1. clean copper (100) surface, ordered monolayer of the carboxylic acid C12H24O2 (R-COOH → RCOO* + ½ H2, R = undecyl), 4.51 molecules per nm², 2 per cell: optB88-vdW on rev-vdW-DF2 geometries (remark: not checked against measurements) reaction energy per molecule relative to the uncoated surface and gas-phase molecules (negative = favorable) -2.25 eV
2. clean α-Al2O3(0001) surface, ordered monolayer of the amine C4H11N (R-NH2 → RNH2*, R = butyl), 3.41 molecules per nm², 2 per cell: BEEF-vdW on rev-vdW-DF2 geometries (remark: not checked against measurements) reaction energy per molecule relative to the uncoated surface and gas-phase molecules (negative = favorable) -1.73 eV
3. bare TiN(100) surface, ordered monolayer of the alkyne C6H10 (R-C≡CH → RCC* + ½ H2, R = butyl), 3.74 molecules per nm², 1 per cell: r2SCAN+rVV10 on rev-vdW-DF2 geometries (remark: not checked against measurements) reaction energy per molecule relative to the uncoated surface and gas-phase molecules (negative = favorable) -0.88 eV, bare-surface work function Φ0 2.79 eV
4. bare monoclinic HfO2(001), ordered monolayer of the amine C6H7N (R-NH2 → RNH2*, R = phenyl), 3.79 molecules per nm², 2 per cell: BEEF-vdW on rev-vdW-DF2 geometries (remark: not checked against measurements) reaction energy per molecule relative to the uncoated surface and gas-phase molecules (negative = favorable) -1.25 eV
5. bare anatase TiO2(101), ordered monolayer of the phosphonic acid C8H19O3P (R-PO(OH)2 → RPO3H* + H*, R = octyl, H* on a surface anion), 2.58 molecules per nm², 1 per cell: rev-vdW-DF2 (remark: not checked against measurements) reaction energy per molecule relative to the uncoated surface and gas-phase molecules (negative = favorable) -2.78 eV, energy change per unit area on reaction of the gas with the uncoated surface (negative if energy is released) -7.2 eV/nm²
6. bare Ag(111), ordered monolayer of the carboxylic acid C5H10O2 (R-COOH → RCOO* + ½ H2, R = butyl), 5.56 molecules per nm², 2 per cell: BEEF-vdW on rev-vdW-DF2 geometries (remark: not checked against measurements) reaction energy per molecule relative to the uncoated surface and gas-phase molecules (negative = favorable) -0.20 eV, bare-surface work function Φ0 4.65 eV
7. clean tungsten (110) surface, ordered monolayer of the phosphonic acid C4H11O3P (R-PO(OH)2 → RPO3* + H2, R = butyl), 4.04 molecules per nm², 2 per cell: BEEF-vdW on rev-vdW-DF2 geometries (remark: not checked against measurements) reaction energy per molecule relative to the uncoated surface and gas-phase molecules (negative = favorable) -3.21 eV, bare-surface work function Φ0 5.07 eV
8. clean molybdenum (110) surface, ordered monolayer of the thiol C4H10S (R-SH → RS* + ½ H2, R = butyl), 4.09 molecules per nm², 2 per cell: rev-vdW-DF2 (remark: not checked against measurements) reaction energy per molecule relative to the uncoated surface and gas-phase molecules (negative = favorable) -2.75 eV, energy change per unit area on reaction of the gas with the uncoated surface (negative if energy is released) -11.2 eV/nm², bare-surface work function Φ0 4.84 eV
9. bare Cu2O(111) surface, ordered monolayer of the carboxylic acid C5H10O2 (R-COOH → RCOO* + H*, R = butyl, H* on a surface anion), 3.23 molecules per nm², 1 per cell: rev-vdW-DF2 (remark: not checked against measurements; a non-stoichiometric surface may be more stable; includes a rearrangement of the surface) reaction energy per molecule relative to the uncoated surface and gas-phase molecules (negative = favorable) -1.82 eV, energy change per unit area on reaction of the gas with the uncoated surface (negative if energy is released) -5.9 eV/nm²
10. clean ruthenium (0001) surface, ordered monolayer of the phosphonic acid C6H7O3P (R-PO(OH)2 → RPO3* + H2, R = phenyl), 4.54 molecules per nm², 2 per cell: BEEF-vdW on rev-vdW-DF2 geometries (remark: not checked against measurements) reaction energy per molecule relative to the uncoated surface and gas-phase molecules (negative = favorable) -1.56 eV, bare-surface work function Φ0 5.23 eV
11. bare Co(0001), ordered monolayer of the thiol C11H24S (R-SH → RS* + ½ H2, R = undecyl), 3.81 molecules per nm², 1 per cell: r2SCAN+rVV10 on rev-vdW-DF2 geometries (remark: not checked against measurements) reaction energy per molecule relative to the uncoated surface and gas-phase molecules (negative = favorable) -2.56 eV, bare-surface work function Φ0 5.12 eV
12. adsorbate-free monoclinic WO3(001) surface, ordered monolayer of the sulfonic acid C4H10O3S (R-SO3H → RSO3* + H*, R = butyl, H* on a surface anion), 3.69 molecules per nm², 2 per cell: BEEF-vdW on rev-vdW-DF2 geometries (remark: not checked against measurements; protons moved, so the layer isn't quite the equation's product) reaction energy per molecule relative to the uncoated surface and gas-phase molecules (negative = favorable) -1.02 eV